Calculated properties

Within PBEsol on rescaled r2SCAN geometries, a substrate-free layer, 1.02 nm thick, parallel to the (100) plane of cubic scandium trialuminide [Pm-3m, No. 221] (5 atomic layers, both faces Al-terminated, with 6 N atoms/nm² adsorbed in an ordered layer on the top face, 300 K, current along [011]) (remark: not checked against measurements) is found to have a ballistic conductance per width (Fermi level shifted by -0.2 eV) of 7.02 G₀/nm, a ballistic conductance per width (Fermi level shifted by -0.1 eV) of 6.65 G₀/nm, a ballistic conductance per width (Fermi level shifted by +0.1 eV) of 5.06 G₀/nm and a ballistic conductance per width (Fermi level shifted by +0.2 eV) of 4.87 G₀/nm. Within r2SCAN+rVV10, wurtzite ZnS with Ca on 16.7% of the cation sites (stress-free, one quasi-random Zn40Ca8S48 cell) is found to have a density of 3.716 g/cm³, an effective polar phonon frequency (perpendicular to c) of 266 cm-1 and an effective polar phonon frequency (along c) of 239 cm-1. Within PBEsol on rescaled r2SCAN geometries, an isolated [111] wire in vacuum, 0.57 nm in diameter, of cubic ruthenium aluminide [Pm-3m, No. 221] (10 atoms per repeat, as Al5Ru5) is found to have a density of states at the Fermi level of 1.06 states/(eV atom). Within DFT-r2SCAN, Ru on N's site in ZrN [Fm-3m] is found to have a Bader charge of Ru of -1.88 e, a magnetic moment of Ru of 0.0 μB, a relaxation volume of 15.4 Å³ and a shortest Ru-Zr distance of 2.44 Å. monolayer MoS<sub>2</sub> with 1.4 S per nm² replaced by Cl (1.40 nm² cell) was studied in r2SCAN+rVV10, where its number of broken back bonds in the cell equals 0.0. One impact of a neutral 15 eV He atom on bare W(100) surface (incident along the normal, on a line that passes 0.70 Å from W at the top and 1.64 Å from W 1.5 Å below the top, slab at 0 K, depths below the host's highest atom, negative above it) was studied in r2SCAN molecular dynamics (remark: one trajectory, not a mean), where its kinetic energy of the slab (at 13.9 fs) equals 0.57 eV, its kinetic energy of the slab (at 16.6 fs) equals 0.59 eV, its kinetic energy of the slab (at 24.4 fs) equals 0.55 eV, its kinetic energy of the slab (at 32 fs) equals 0.46 eV, its kinetic energy of the slab (at 39.5 fs) equals 0.35 eV and its kinetic energy of the slab (at 46.9 fs) equals 0.26 eV. The reaction O-Hf(C5H5)(NMe2)2* + O3 → O-Hf(NMe2)2(C5H5O3)* (oxidant's insertion; following O-H* + HfCp(NMe2)3 → O-Hf(C5H5)(NMe2)2* + HNMe2; the grafted Hf is bonded to two O of the surface) on hydroxylated m-HfO<sub>2</sub>(-111) (2.3 terminal OH nm⁻², 2.3 bridging OH nm⁻²) (1.31 nm² cell) was studied in rev-vdW-DF2//r2SCAN+rVV10 (remark: not checked against measurements), where its adsorption energy before reaction (negative if bound) equals -0.27 eV and its reaction energy (from the separated reactants to the product) equals -0.97 eV. The reaction O-H* + AlMe3 → O-AlMe2* + CH4 (first ligand exchange) on hydroxylated anatase TiO2(001), with 4.7 terminal OH per nm² (1.28 nm² cell) was studied in HSE06-D3(BJ)//r2SCAN+rVV10 (remark: not checked against measurements), where its adsorption energy before reaction (negative if bound) equals -1.48 eV and its reaction energy (from the separated reactants to the separated products, at the best site found) equals -2.97 eV. Bis(ethylcyclopentadienyl)ruthenium adsorbed on a full inhibitor layer of acetic acid (bound by AcOH → C2H3O2* + ½ H2; 6.8 per nm²), less one molecule per cell, on bare Co(0001) surface (1.47 nm² cell) was studied in rev-vdW-DF2//r2SCAN+rVV10 (remark: not checked against measurements), where its molecular adsorption energy (negative if bound) equals -0.85 eV. Within DFT-r2SCAN, a Ga atom (neighbours O at 1.87, 1.91, 1.94, 1.96 and 2.05 Å; nearest metal Ga at 2.93 Å; 2.72 Å from the defect) at interstitial H (charge +1; as a hydroxyl; nearest metals Ga at 2.4 Å, Ga at 2.5 Å, Ga at 2.5 Å, Ga at 2.7 Å and Ga at 2.8 Å) in amorphous Ga<sub>2</sub>O<sub>3</sub> (a-Ga<sub>2</sub>O<sub>3</sub>) (remark: such values missed their lab check; a learned potential made the glass) is found to have a quadrupole coupling C_Q of ⁷¹Ga of -7.9 MHz and a field-gradient asymmetry η of 0.89. Within harmonic transition-state theory on RPBE//rev-vdW-DF2, the Ti(NH<sub>2</sub>)I<sub>2</sub>* + H* → Ti(NH<sub>2</sub>)I* + HI* step on the (100) surface of TiN with mixed N/Ti termination (remark: only an estimate, as no saddle converged) is found to have a log10 of the forward rate constant in s⁻¹ (200 °C, per site at unit coverages) of -6.0, a log10 of the forward rate constant in s⁻¹ (300 °C, per site at unit coverages) of -2.7, a log10 of the forward rate constant in s⁻¹ (400 °C, per site at unit coverages) of -0.3 and a log10 of the backward rate constant in s⁻¹ (300 °C, per site at unit coverages) of 11.8. Slip by 1/3[-12-10] on the (10-10) plane in hexagonal titanium [P6<sub>3</sub>/mmc, No. 194] (under 3% tensile strain along the plane's normal, counting the work against that constant stress) was studied in LDA on r2SCAN geometries (remark: not checked against measurements; the true top may lie between two points), where its unstable stacking fault energy (relaxed only along the normal) equals 165 mJ/m². Within ωB97X-D3(BJ), gaseous PbCl4 (name: lead tetrachloride) is found to have a Hirshfeld charge on the Pb atom of 0.58 e and a Hirshfeld charge on each Cl atom of -0.14 e. Within DFT-HSE06, interstitial H near the interface of Hf<sub>0.5</sub>Zr<sub>0.5</sub>O<sub>2</sub>/SiO<sub>2</sub> on Si(001) (1.0 Å into the Si from interface 1, the upper (001) face of Si against SiO2, bonded to 2 Si at charge +1, bonded to 1 Si at charge -1) (remark: one site in one model) is found to have a net spin moment (charge state +1) of 0.00 μB, a length of the H atom's shortest bond, to Si (charge state +1) of 1.576 Å and an intrinsic atomic orbital (IAO) charge of the H atom (charge state +1) of -0.17 e. Within r2SCAN+rVV10, one Cl2 molecule in phosphosilicate glass with one P to eight Si (modelled as Si32P4O74) (at one cell's bottleneck, in a ring of 9 Si and 9 O atoms, centred 1.74 Å from the nearest atom of the undisturbed glass, closest contact Cl to O 2.64 Å, at the transition state) (remark: the glass is a bond-switching model) is found to have a Bader charge of the molecule of 0.00 e, a bond length in the molecule of 1.994 Å, a largest displacement of an atom of the glass of 1.01 Å and a strain energy of the glass of 1.17 eV. A Zn atom (bonded to 4 O at 1.89 to 2.10 Å) in low-density a-InGaZnO<sub>4</sub> model with ρ = 5.24 g·cm⁻³ (defect-free, quenched sample 3) was studied in LAK on r2SCAN geometries (remark: such values missed their lab check; a learned potential made the glass), where its quadrupole coupling C_Q of ⁶⁷Zn equals 24.7 MHz.